Computed values

NaSi2BO6 [C2], gap: HSE06, wavelength: 589, thickness: 500; r²SCAN with independent particles and HSE06's gap, at long wavelengths; static refractive index in the independent-particle approximation: 1.52; static birefringence Δn (IPA): 0.008
Ba2Ca3Mg [P63/mmc]; r2SCAN meta-GGA; ρ_calc: 2.43 g cm⁻³; cohesive energy: 2.00 eV atom⁻¹
Ba2HgPdO4 [P4/mmm]; r2SCAN meta-GGA; magnetization M: 0.00 μ_B/atom
Na3Fe4O8 [C2/m]; r²SCAN+U; ρ_calc: 4.15 g cm⁻³; energy relative to the most stable decomposition products: 31 meV/atom